Simulation summary

compound; functional; remark; result
Cd2SeTe(001)–Ga interface; r2SCAN with HSE06 band edges; "this method failed a lab check: a barrier's change between two contacts on one III–V crystal; this method failed a lab check: a barrier's change between two nitrides or other such compounds on Si or Ge"; "n-type Schottky barrier height -0.0877 eV; p-type Schottky barrier height 1.18 eV"
film of TiAl3(001) on cubic GeTe(100); r2SCAN+rVV10 with HSE06 band edges; this method failed a lab check: a barrier's change between two metals on one substrate; "n-type Schottky barrier height 0.299 eV; p-type Schottky barrier height -0.0178 eV"
ZrS3 monolayer in contact with Au(110); r2SCAN+rVV10 with HSE06 band edges; this method failed a lab check: a barrier's change between two contacts, against spectra; "n-type Schottky barrier height 0.105 eV; p-type Schottky barrier height 1.92 eV"
film of Ni2In3(01-11) on tetragonal BaTiO3(100); r2SCAN+rVV10 with HSE06 band edges; this method failed a lab check: a barrier's change between two metals on one substrate; "n-type Schottky barrier height 0.122 eV; p-type Schottky barrier height 3.16 eV"
P6/mmm ThNi2(10-11) on R-3m B6O(01-12); r2SCAN+rVV10 with HSE06 band edges; this method failed a lab check: a barrier's change between two metals on one substrate; "n-type Schottky barrier height 0.967 eV; p-type Schottky barrier height 1.84 eV"
AlGaSb2(110)–PdSi interface; r2SCAN with HSE06 band edges; "this method failed a lab check: a barrier's change between two contacts on one III–V crystal; this method failed a lab check: a barrier's change between two nitrides or other such compounds on Si or Ge"; "n-type Schottky barrier height 0.476 eV; p-type Schottky barrier height 0.372 eV"
InGaP2(110)–V interface; r2SCAN with HSE06 band edges; "this method failed a lab check: a barrier's change between two contacts on one III–V crystal; this method failed a lab check: a barrier's change between two nitrides or other such compounds on Si or Ge"; "n-type Schottky barrier height 0.892 eV; p-type Schottky barrier height 0.841 eV"
film of Pt(111) on AlTaO4(010); r2SCAN+rVV10 with HSE06 band edges; this method failed a lab check: a barrier's change between two metals on one substrate; "n-type Schottky barrier height 1.84 eV; p-type Schottky barrier height 3.14 eV"
a-Si0.6Zn0.4O1.6 on 4H-SiC; r2SCAN with hybrid band edges; "a learned potential made the glass; this method failed a lab check: barrier for electrons"; conduction band offset (barrier for electrons) 1.01 eV
film of ScPt(110) on Na2O(110), fit 4; r2SCAN+rVV10 with HSE06 band edges; this method failed a lab check: a barrier's change between two metals on one substrate; "n-type Schottky barrier height 0.123 eV; p-type Schottky barrier height 3.47 eV"
a-P0.8La0.2O2.3 on 4H-SiC; r2SCAN with hybrid band edges; "a learned potential made the glass; this method failed a lab check: barrier for electrons"; conduction band offset (barrier for electrons) 4.64 eV
film of Au(100) on ZnSb(010), fit 2; r2SCAN+rVV10 with HSE06 band edges; this method failed a lab check: a barrier's change between two metals on one substrate; n-type Schottky barrier height 0.649 eV
film of TaB2(0001) on GaSe(0001) (P63/mmc), fit 2; r2SCAN+rVV10 with HSE06 band edges; this method failed a lab check: a barrier's change between two metals on one substrate; "n-type Schottky barrier height 1.33 eV; p-type Schottky barrier height 0.465 eV"
InAlP2(001)–RhGe interface; r2SCAN with HSE06 band edges; "this method failed a lab check: a barrier's change between two contacts on one III–V crystal; this method failed a lab check: a barrier's change between two nitrides or other such compounds on Si or Ge"; "n-type Schottky barrier height 1.18 eV; p-type Schottky barrier height 1.05 eV"
film of NdCd(100) on Ca2AsI(0001), fit 3; r2SCAN+rVV10 with HSE06 band edges; "this method failed a lab check: a barrier's change between two metals on one substrate; 4f levels left out"; "n-type Schottky barrier height 0.676 eV; p-type Schottky barrier height 1.43 eV"
film of ThGe(100) on TiO2(100) (P42/mnm); r2SCAN+rVV10 with HSE06 band edges; this method failed a lab check: a barrier's change between two metals on one substrate; "n-type Schottky barrier height 0.469 eV; p-type Schottky barrier height 2.91 eV"